Computed values

Q: What does HSE06 give for carbon replacing silicon (CSi) in low quartz (silicon dioxide) (charge -1, spin 1/2, about C1 symmetry, nucleus: O with 1 C at 1.36 Å and 1 Si at 1.63 Å, 1.36 Å from the atom with the most spin, the higher in isotropic coupling's size of 2 such) (remark: this charge is never the stable one)?
A: The Fermi contact hyperfine coupling a_iso of ¹⁷O is -6.27 MHz, the ¹⁷O anisotropic HFCC A_aniso (A∥ = A_iso + 2A_aniso) is -16.8 MHz, the ¹⁷O quadrupole coupling constant is -9.13 MHz, the EFG asymmetry parameter η is 0.46, the Voronoi spin population of the atom is 0.087 electrons and the s-projected spin magnetization within the atom's PAW sphere is 0.001 electrons.

Q: What does DD-PBE0 on HSE06 geometries give for silicon replacing hafnium (SiHf) in hafnium dioxide (space group #29) (charge -1, spin 1/2, about C1 symmetry, nucleus: O with 1 Si at 1.68 Å and 2 Hf at 2.17 to 2.22 Å, 1.68 Å from the atom with the most spin) (remark: the electron may be partly the host's own)?
A: The Fermi contact hyperfine coupling a_iso of ¹⁷O is -68.0 MHz, the ¹⁷O anisotropic HFCC A_aniso (A∥ = A_iso + 2A_aniso) is -10.7 MHz and the Voronoi spin population of the atom is 0.066 electrons.